DFT results

According to r²SCAN+U, at the ground state's structure, KLaO4Si [Pnma, No. 62] has an estimated depth of the Ce³⁺ 5d level below the conduction band edge of 0.08 eV.

According to r²SCAN+U, at the ground state's structure, Cs2H6LaNa [Fm-3m, No. 225] has an estimated depth of the Ce³⁺ 5d level below the conduction band edge of 0.44 eV.

According to r²SCAN+U, at the ground state's structure, scheelite-type BaMoO4 [I41/a] has an estimated depth of the Ce³⁺ 5d level below the conduction band edge of 0.33 eV.

At the r²SCAN+U, at the ground state's structure level, calcium acid pyrophosphate [C2/c, No. 15] shows an estimated depth of the Ce³⁺ 5d level below the conduction band edge of 1.79 eV.